DFT results

1. pristine (0001) facet of β-phase Si₃N₄, C atom (bonded to 3 H and C; 3.5 Å above the adsorbate-free surface's top heavy atom; one of 3 alike) of intact adsorbed SiH2(NEt2)2, coverage 0.67 per nm²: r2SCAN+rVV10 (remark: the surface is metastable, as it has a lower form; partly dissociated, with a bond stretched by over 18%; at best metastable, as a reacted form is lower) carbon–hydrogen bond length 1.09 Å, r(C-C) 1.52 Å
2. (0001) face of low quartz (α-SiO₂), terminated by geminal silanols at 9.7 per nm², C atom (in a molecule with no bond to the surface; bonded to H, O and 2 C) of intact adsorbed iPrOH, coverage 0.70 per nm²: r2SCAN+rVV10 carbon–hydrogen bond length 1.10 Å, carbon–oxygen bond length 1.45 Å, r(C-C) 1.51 Å, vertical distance above the highest heavy atom of the adsorbate-free surface 2.2 Å
3. clean m-HfO₂(001), C atom (in C6H16NSi; bonded to 3 H and C; one of 4 alike) of reacted SiH3(NiPr2) (split into C6H16NSi (on Hf and O) and H (on Hf)), coverage 0.95 per nm²: r2SCAN+rVV10 (remark: the surface is metastable, as it has a lower form; other products may be lower) carbon–hydrogen bond length 1.09 Å, r(C-C) 1.53 Å, vertical distance above the highest heavy atom of the adsorbate-free surface 4.2 Å